compound & case & functional & remark & ionisation energy of occupied level 10, counted from the highest, degenerate levels grouped [eV] & ionisation energy of occupied level 11, counted from the highest, degenerate levels grouped [eV] & ionisation energy of occupied level 12, counted from the highest, degenerate levels grouped [eV] & ionisation energy of occupied level 13, counted from the highest, degenerate levels grouped [eV] \\
\hline
gaseous GeMe(NMe2) & name: (dimethylamido)(methyl)germanium & G0W0@ωB97X-D3(BJ)//ωB97X-D3(BJ) & not checked against measurements & 20.4 & 22.0 & 22.9 & 27.6 \\